{"formula": "α-NiS", "sg": "P63/mmc", "case": "(10-10) surface, 6.0 Å film", "xc": "PBE", "remark": "doubtful", "DOS near EF (about ±0.2 eV) [states/eV per atom]": 0.607}
{"formula": "D022 TaAl3", "sg": "I4/mmm", "xc": "rSCAN", "DOS near EF (about ±0.2 eV) [states/eV per atom]": 0.137}
{"formula": "AlNZr2 MAX phase(10-10)", "case": "14.1 Å thick film", "xc": "PBE", "DOS near EF (about ±0.2 eV) [states/eV per atom]": 0.627}
{"formula": "AlGaSb2(0 1 0)", "sg": "Cm", "case": "11.2 Å thick film", "xc": "PBE", "DOS near EF (about ±0.2 eV) [states/eV per atom]": 0.301}
{"formula": "GeSiZr(0 1 0)", "sg": "Fdd2", "case": "9.1 Å thick film", "xc": "optB88-vdW", "DOS near EF (about ±0.2 eV) [states/eV per atom]": 0.585}
{"formula": "Al3Li(1 0 0)", "sg": "I4/mmm", "case": "8.1 Å thick film", "xc": "PW91", "DOS near EF (about ±0.2 eV) [states/eV per atom]": 0.380}
{"formula": "AlBiNi2(1 0 0)", "sg": "Pmn2_1", "case": "3.9 Å thick film", "xc": "LDA", "DOS near EF (about ±0.2 eV) [states/eV per atom]": 0.732}
{"formula": "Pt", "case": "thin film exposing the (001) face, ≈10 Å thick, Pt → Rh substitution at the outermost Pt sites", "xc": "PBE", "DOS near EF (about ±0.2 eV) [states/eV per atom]": 2.114}